Calculated properties

Task: estimate the PET-OMat-S (machine-learned potential) result for CuCrO2 (C2/m) (+1% biaxial strain in the (001) plane, other dimensions held) (remark: doubtful).
Answer: E_strained − E_unstrained 1.936 meV atom⁻¹ and direction-averaged in-plane stress σ_ip (positive for tension) 2.683 GPa

Task: estimate the Stillinger-Weber (force field) result for cubic ZnS (-3.6% biaxial strain in the (001) plane, other dimensions held).
Answer: E_strained − E_unstrained 41.44 meV atom⁻¹ and direction-averaged in-plane stress σ_ip (positive for tension) -12.01 GPa

Q: What does MACE-MPA-0 (machine-learned potential) give for La2NiLiSb4 (P-4m2) (-1% biaxial strain in the (100) plane)?
A: The E_strained − E_unstrained is 1.773 meV atom⁻¹ and the direction-averaged in-plane stress σ_ip (positive for tension) is -1.131 GPa.

Task: estimate the SevenNet-0+D3(BJ) (machine-learned potential) result for SnSi2O6 (C2) (-1.6% biaxial strain in the (001) plane).
Answer: E_strained − E_unstrained 1.443 meV atom⁻¹ and direction-averaged in-plane stress σ_ip (positive for tension) -1.057 GPa

Q: What does PET-OMat-S (machine-learned potential) give for ordered Ta0.6Nb0.4C (C2/m) (-1.2% biaxial strain in the (001) plane)?
A: The E_strained − E_unstrained is 6.420 meV atom⁻¹ and the direction-averaged in-plane stress σ_ip (positive for tension) is -7.608 GPa.

Task: estimate the GGA-PBE result for ordered Sn0.5Ge0.5Se0.5Te0.5 (R3m) (+1% biaxial strain in the (11-20) plane, other dimensions held).
Answer: E_strained − E_unstrained 1.132 meV atom⁻¹ and direction-averaged in-plane stress σ_ip (positive for tension) 0.736 GPa

Q: What does PET-OMat-S (machine-learned potential) give for YSc2AlN4 (I4/mmm) (+1% uniaxial strain along [100])?
A: The E_strained − E_unstrained is 0.982 meV atom⁻¹ and the stress along the uniaxial loading direction (positive for tension) is 2.610 GPa.

Q: What does PET-MAD-S 1.6 (machine-learned potential) give for cubic SrTiO3 (Pm-3m) (-3% biaxial strain in the (111) plane)?
A: The E_strained − E_unstrained is 25.90 meV atom⁻¹ and the direction-averaged in-plane stress σ_ip (positive for tension) is -12.05 GPa.

Q: What does PET-MAD-S 1.6 (machine-learned potential) give for B2NP (R3m) (-1% biaxial strain in the (0001) plane)?
A: The E_strained − E_unstrained is 2.868 meV atom⁻¹ and the direction-averaged in-plane stress σ_ip (positive for tension) is -5.107 GPa.

Task: estimate the GGA-PBE result for Cd2SO (P4/mmm) (+1% biaxial strain in the (110) plane, other dimensions held).
Answer: E_strained − E_unstrained 2.186 meV atom⁻¹ and direction-averaged in-plane stress σ_ip (positive for tension) 1.940 GPa

Task: estimate the PET-OMat-S (machine-learned potential) result for VNbO4 (Cmmm) (+0.5% biaxial strain in the (001) plane).
Answer: E_strained − E_unstrained 0.528 meV atom⁻¹ and direction-averaged in-plane stress σ_ip (positive for tension) 1.434 GPa

Task: estimate the MACE-MPA-0 (machine-learned potential) result for rock-salt YSe (Fm-3m) (+1.2% biaxial strain in the (001) plane).
Answer: E_strained − E_unstrained 4.150 meV atom⁻¹ and direction-averaged in-plane stress σ_ip (positive for tension) 2.220 GPa

Q: What does r²SCAN give for Y2Sc5N7 (R-3m) (-0.75% biaxial strain in the (0001) plane)?
A: The E_strained − E_unstrained is 2.196 meV atom⁻¹ and the direction-averaged in-plane stress σ_ip (positive for tension) is -3.507 GPa.

Task: estimate the PET-OMAD-S (machine-learned potential) result for Cd5HgS2Se4 (P3m1) (+2.4% biaxial strain in the (0001) plane).
Answer: E_strained − E_unstrained 8.139 meV atom⁻¹ and direction-averaged in-plane stress σ_ip (positive for tension) 1.965 GPa

Task: estimate the GGA-PBEsol result for a freestanding sheet of In2GaSe2S (+1.5% uniaxial strain along a shortest lattice vector).
Answer: E_strained − E_unstrained 1.178 meV atom⁻¹ and σ_2D (uniaxial, tensile positive) 0.821 N/m

Q: What does PET-OMAD-S (machine-learned potential) give for ordered In0.25Ga0.75P (R3m) (+2.4% biaxial strain in the (11-20) plane, other dimensions held)?
A: The E_strained − E_unstrained is 13.00 meV atom⁻¹ and the direction-averaged in-plane stress σ_ip (positive for tension) is 3.887 GPa.